Task: estimate the r2SCAN+D3(BJ) result for CdI2-type HfS2 (+2.4% shear, axes [1-100] and [11-20]).
Answer: strain energy 2.516 meV per atom and shear stress τ 1.516 GPa

Q: What does GFN1-xTB (tight binding) give for Pb4SnTe5 (space group No. 166) (-3% (0001) biaxial strain)?
A: The strain energy is 11.51 meV per atom and the half-trace of the in-plane stress tensor (compression negative) is -2.033 GPa.

Task: estimate the DFT-r2SCAN result for Si2GeSn (space group Cm) (-1.5% uniaxial strain along [010], other dimensions held).
Answer: strain energy 2.339 meV per atom and tension-positive uniaxial stress -2.046 GPa

Task: estimate the BEEF-vdW result for InAsS (space group No. 11) (+2.4% [100] uniaxial strain).
Answer: strain energy 0.557 meV per atom and tension-positive uniaxial stress 0.320 GPa